tetragonal ordered Li3Sb0.5As0.5 (No. 141) | an optimally tuned hybrid (PBE-based, with a spin-orbit correction) | computed smallest vertical gap minus fundamental gap at the optimally tuned hybrid level 0.09 eV
orthorhombic BaF2 (No. 62) | an optimally tuned hybrid (PBE-based, with a spin-orbit correction) | computed smallest vertical gap minus fundamental gap at the optimally tuned hybrid level 0.00 eV
m-HfO2 | an optimally tuned hybrid (PBE-based, with a spin-orbit correction) | computed smallest vertical gap minus fundamental gap at the optimally tuned hybrid level 0.08 eV
RbAgSe (P4/nmm) | an optimally tuned hybrid (PBE-based, with a spin-orbit correction) | computed smallest vertical gap minus fundamental gap at the optimally tuned hybrid level 0.04 eV
tetragonal Rb3MgH5 (No. 140) | an optimally tuned hybrid (PBE-based, with a spin-orbit correction) | computed smallest vertical gap minus fundamental gap at the optimally tuned hybrid level 0.05 eV
cubic perovskite RbMgF3 | an optimally tuned hybrid (PBE-based, with a spin-orbit correction) | computed smallest vertical gap minus fundamental gap at the optimally tuned hybrid level 0.05 eV
orthorhombic CsBeF3 (No. 36) | an optimally tuned hybrid (PBE-based, with a spin-orbit correction) | computed smallest vertical gap minus fundamental gap at the optimally tuned hybrid level 0.13 eV
tetragonal NaZnP (No. 129) | an optimally tuned hybrid (PBE-based, with a spin-orbit correction) | computed smallest vertical gap minus fundamental gap at the optimally tuned hybrid level 0.00 eV